According to r2SCAN-D4//ωB97X-D3(BJ), the gas-phase ion-pair formation e⁻ + GaMe2(OtBu) → GaMe(OtBu)⁺ + CH3⁻ + e⁻ (remark: not checked against measurements) has a thermochemical threshold at 0 K of 9.34 eV.
According to ωB97M-V//ωB97X-D3(BJ), the gas-phase ion-pair formation e⁻ + RhH(CO) → RhH⁻ + CO⁺ + e⁻ (remark: not checked against measurements) has a thermochemical threshold at 0 K of 15.23 eV.
According to r2SCAN-D4//ωB97X-D3(BJ), the gas-phase dissociative electron attachment e⁻ + VO(OiPr)3 → VO(OiPr)2⁻ + OiPr (remark: not checked against measurements) has a thermochemical threshold at 0 K of 2.96 eV.
At the CCSD(T)//ωB97X-D3(BJ) level, the gas-phase dissociative ionization e⁻ + SbH2(NEtMe) → SbH(NEtMe) + H⁺ + 2 e⁻ (remark: not checked against measurements) shows a thermochemical threshold at 0 K of 16.25 eV.
At the B2GP-PLYP-D3(BJ)//ωB97X-D3(BJ) level, dissociative electron ionisation of an isolated CF$_2$I$_2$ molecule into CFI$_2$⁺, atomic fluorine and 2 outgoing electrons (remark: this method's mean absolute error is over its lab check's limit) shows a thermochemical threshold at 0 K of 12.21 eV.
At the ωB97M-V//ωB97X-D3(BJ) level, the gas-phase ion-pair formation e⁻ + SbCl2(OEt) → SbCl(OEt)⁺ + Cl⁻ + e⁻ (remark: not checked against measurements) shows a thermochemical threshold at 0 K of 7.50 eV.
At the B2GP-PLYP-D3(BJ)//ωB97X-D3(BJ) level, the gas-phase dissociative ionization e⁻ + BBr3(OMe2) → BBr2(OMe2) + Br⁺ + 2 e⁻ (remark: not checked against measurements) shows a thermochemical threshold at 0 K of 15.70 eV.
At the B2GP-PLYP-D3(BJ)//ωB97X-D3(BJ) level, the gas-phase dissociative electron attachment e⁻ + SnMe(CF3) → Sn(CF3)⁻ + CH3 (remark: not checked against measurements) shows a thermochemical threshold at 0 K of 0.73 eV.